Simulation summary

We ran r2SCAN+U on monoclinic MnCrP<sub>2</sub>O<sub>8</sub> (P2<sub>1</sub>/m) and found that its Mn rms displacement from equilibrium along a, ⟨u_a²⟩^(1/2), at 298 K is 0.070 Å, its root mean square displacement (RMSD) of Mn along the crystallographic b axis at 298 K is 0.067 Å, its root-mean-square displacement of manganese along the c axis at 298 K is 0.067 Å, its Cr rms displacement from equilibrium along a, ⟨u_a²⟩^(1/2), at 298 K is 0.067 Å, its root mean square displacement (RMSD) of Cr along the crystallographic b axis at 298 K is 0.064 Å and its root-mean-square displacement of chromium along the c axis at 298 K is 0.064 Å.
We ran r²SCAN on orthorhombic ZnRh<sub>2</sub>YCa (Imm2) and found that its Ca rms displacement from equilibrium along a, ⟨u_a²⟩^(1/2), at 298 K is 0.099 Å, its root mean square displacement (RMSD) of Ca along the crystallographic b axis at 298 K is 0.096 Å, its root-mean-square displacement of calcium along the c axis at 298 K is 0.094 Å, its Y rms displacement from equilibrium along a, ⟨u_a²⟩^(1/2), at 298 K is 0.094 Å, its root mean square displacement (RMSD) of Y along the crystallographic b axis at 298 K is 0.095 Å and its root-mean-square displacement of yttrium along the c axis at 298 K is 0.096 Å.
When orthorhombic Na<sub>2</sub>S<sub>2</sub>O<sub>6</sub>·2H<sub>2</sub>O (Pnma) is calculated with r²SCAN, the Na rms displacement from equilibrium along a, ⟨u_a²⟩^(1/2), at 298 K is 0.136 Å, the root mean square displacement (RMSD) of Na along the crystallographic b axis at 298 K is 0.148 Å, the root-mean-square displacement of sodium along the c axis at 298 K is 0.144 Å, the H rms displacement from equilibrium along a, ⟨u_a²⟩^(1/2), at 298 K is 0.217 Å, the root mean square displacement (RMSD) of H along the crystallographic b axis at 298 K is 0.199 Å and the root-mean-square displacement of hydrogen along the c axis at 298 K is 0.185 Å.
When trigonal SnAlSbO<sub>6</sub> (P-31c) is calculated with r²SCAN, the root-mean-square displacement of aluminum along the c axis at 298 K is 0.066 Å, the root mean square atomic displacement (Al, ⊥ c, 298 K) is 0.054 Å, the root-mean-square displacement of tin along the c axis at 298 K is 0.049 Å, the root mean square atomic displacement (Sn, ⊥ c, 298 K) is 0.051 Å, the root-mean-square displacement of antimony along the c axis at 298 K is 0.054 Å and the root mean square atomic displacement (Sb, ⊥ c, 298 K) is 0.046 Å.
When orthorhombic IrSrO<sub>4</sub> (Pbcm) is calculated with r²SCAN, the Sr rms displacement from equilibrium along a, ⟨u_a²⟩^(1/2), at 298 K is 0.088 Å, the root mean square displacement (RMSD) of Sr along the crystallographic b axis at 298 K is 0.078 Å, the root-mean-square displacement of strontium along the c axis at 298 K is 0.082 Å, the Ir rms displacement from equilibrium along a, ⟨u_a²⟩^(1/2), at 298 K is 0.059 Å, the root mean square displacement (RMSD) of Ir along the crystallographic b axis at 298 K is 0.055 Å and the root-mean-square displacement of iridium along the c axis at 298 K is 0.053 Å.
When orthorhombic GeRuS (Pmn2<sub>1</sub>) is calculated with r²SCAN, the Ge rms displacement from equilibrium along a, ⟨u_a²⟩^(1/2), at 298 K is 0.069 Å, the root mean square displacement (RMSD) of Ge along the crystallographic b axis at 298 K is 0.063 Å, the root-mean-square displacement of germanium along the c axis at 298 K is 0.063 Å, the Ru rms displacement from equilibrium along a, ⟨u_a²⟩^(1/2), at 298 K is 0.052 Å, the root mean square displacement (RMSD) of Ru along the crystallographic b axis at 298 K is 0.053 Å and the root-mean-square displacement of ruthenium along the c axis at 298 K is 0.052 Å.
We ran r2SCAN+rVV10 on Ba3LaInS6 (R-3c) and found that its root-mean-square displacement of sulfur along the c axis at 298 K is 0.093 Å and its root mean square atomic displacement (S, ⊥ c, 298 K) is 0.102 Å.
We ran r²SCAN on orthorhombic In<sub>4</sub>NiLa (Cmcm) and found that its La rms displacement from equilibrium along a, ⟨u_a²⟩^(1/2), at 298 K is 0.086 Å, its root mean square displacement (RMSD) of La along the crystallographic b axis at 298 K is 0.088 Å, its root-mean-square displacement of lanthanum along the c axis at 298 K is 0.104 Å, its Ni rms displacement from equilibrium along a, ⟨u_a²⟩^(1/2), at 298 K is 0.097 Å, its root mean square displacement (RMSD) of Ni along the crystallographic b axis at 298 K is 0.094 Å and its root-mean-square displacement of nickel along the c axis at 298 K is 0.092 Å.